Computed values

## α-cristobalite SiO2(101) with 4.9 single silanols per nm², reaction O-Zr(C5H5)(NMe2)2* + NH3 → O-Zr(NH2)(NMe2)2* + CpH (co-reactant's ligand exchange; following O-H* + ZrCp(NMe2)3 → O-Zr(C5H5)(NMe2)2* + HNMe2; the grafted Zr is bonded to one O of the surface), 1.63 nm² cell
transition-state theory on rev-vdW-DF2//r²SCAN+rVV10 results
remark: r2SCAN+rVV10 missed its lab check on barriers; a barrierless path may exist; a higher saddle may lie on the way; the products lie above the transition state
lg(k/s⁻¹) for passage over the barrier from the adsorbed state at 300 °C: 1.2
lg(k/s⁻¹) for passage over the barrier from the adsorbed state at 400 °C: 3.0

## Mg/Mo co-substituted GaN in the layered hexagonal phase, kept flat, with cation-site fractions of 25% and 8.33%, respectively, stress-free, one quasi-random Ga32Mg12Mo4N48 cell
r²SCAN+rVV10 results
remark: an electronic state is unsure
Ga effective coordination number: 3.8
mean bond length around Ga: 1.965 angstrom
Mo effective coordination number: 3.9
mean bond length around Mo: 1.906 angstrom
Mg effective coordination number: 4.4
mean bond length around Mg: 2.101 angstrom